First-principles data

crystal, case, functional, remark, result
"Si nitride Si-N bond cleavage by HF + H3O⁺ (Si(NH2)F2-NH2 cluster, water as solvent)", "1 M pre-complexed etchant, +3 explicit H2O, associative route", LC-ωPBE-D3(BJ)/SMD//B3LYP-D4, this method missed its lab check, "Gibbs energy change from the separated reactants to the fifth intermediate (adduct) at 25 °C -125.4 kJ/mol; ΔG(TS5, Si-N breaking) at 25 °C relative to separated reactants -59.6 kJ/mol; product-complex free energy at 25 °C, referenced to the free reactants -142.8 kJ/mol"
acid hydrolysis of the Si–N bond in the silicon nitride cluster model Si(NH2)2F-NH2 by H3O⁺ in aqueous solution, "plus 3 explicit H2O, etchant conc. 1 M, proceeding associatively", LC-ωPBE-D3(BJ)/SMD//B3LYP-D4, this method missed its lab check, "Gibbs energy change from the separated reactants to the fifth intermediate (adduct) at 25 °C -52.9 kJ/mol; free energy of TS5 (3 H transfers) relative to isolated reactants at 25 °C -45.7 kJ/mol; Gibbs energy at 25 °C of the sixth reaction intermediate (adduct) minus that of the separated reactants -127.9 kJ/mol; Gibbs energy of the sixth activated complex (Si-N cleavage) minus the summed Gibbs energies of the isolated reactants at 25 °C -85.0 kJ/mol; product-complex free energy at 25 °C, referenced to the free reactants -124.4 kJ/mol"